Calculated properties

At the vdW-DF3-opt2 level, magnesium yttrium nitride (MgY3N) (Pm-3m) shows a density of states within about 0.4 eV of the Fermi level of 0.899 states/eV per atom.
At the PBEsol+DMFT level, an iron digermanide(100) slab (I4/mcm) (11.6 Å film) shows a largest lasting moment of a d shell in the paramagnet of 0.999 μB, a largest instantaneous moment of a d shell of 1.946 μB and a mass enhancement of the quasiparticles of 2.511.
According to HSE, the point defect v_V[0] in vanadium tungsten nitride (V2W3N5) (P-6m2) (40-atom cell, from the pure elements) (remark: doubtful: it includes the strain energy of another functional's geometry) has a formation energy of 3.2 eV.
At the HISS level, ordered Sn0.125Ge0.875 (Imm2) shows a density of states within about 0.4 eV of the Fermi level of 0.019 states/eV per atom.
According to GGA-PBEsol, the point defect Se_Te in Sn3Te2S2 (P-1) (1 in 10) has a substitution energy of -0.2 eV.
According to r2SCAN+D3(BJ), the point defect S_O (site 1 of 3) in USeO5 (P2_1/m) (1 in 20) has a substitution energy of 2.6 eV.
According to GGA-PBEsol, the point defect S_N (next to 4 Hf, 1 Mo and 1 Ti) in hafnium titanium molybdenum nitride (Hf2TiMoN2) (Amm2) (1 in 8) has a density of states within about 0.4 eV of the Fermi level of 0.590 states/eV per atom.
According to r²SCAN, a (100)-oriented surface of tungsten vanadium oxide (WVO4) (Pmn2_1) (7.0 Å film) has a mean distance to the nearest neighbour of 1.833 Å, a distance between the film's outermost nuclei of 7.446 Å and a shortest distance between two atoms of 1.722 Å.
According to r²SCAN, a (10-10)-oriented surface of Hf-Zr-Ti compound Hf6ZrTi2 (P6/mmm) (8.4 Å film) has a theoretical band gap of 0.0 eV.
According to HSE, the Sc-Pt-Cu-Zn compound Sc4Pt2CuZn (R-3m) has a density of states within about 0.2 eV of the Fermi level of 0.451 states/eV per atom.
According to r²SCAN, the Fe-Pt compound FePt2 (P6_3/mmc) has a lattice constant a of 4.352 Å, a lattice constant c of 5.349 Å, a density of 16.88 g/cm³, a mean distance to the nearest neighbour of 2.567 Å and a shortest distance between two atoms of 2.513 Å.
At the r²SCAN level, a neutral C-on-B antisite (next to 2 B and 1 C) in LuB2C (Pbam) (32-atom cell) shows a density of states within about 0.4 eV of the Fermi level of 0.177 states/eV per atom.
According to PET-MAD-S 1.6 (machine-learned potential), scandium(III) telluride (C2/m) has a bulk modulus of 40 GPa.
At the HSE level, a (101)-oriented surface of zirconium titanium oxide (Zr2TiO6) (P4_2/mnm) (8.5 Å film) shows a mean distance to the nearest neighbour of 1.899 Å, a distance between the film's outermost nuclei of 7.538 Å and a shortest distance between two atoms of 1.783 Å.
At the BLYP level, the point defect Cu_Fe in Fe-Pt-Ni compound FePt2Ni (P4/mmm) (1 in 8) (remark: doubtful: it includes the strain energy of another functional's geometry) shows a substitution energy of 0.2 eV.
According to GGA-PBEsol, Pd substituting for Cu (6-fold site) in SrPtCu4 (P-6m2) (1 in 24) has a density of states within about 0.4 eV of the Fermi level of 0.297 states/eV per atom.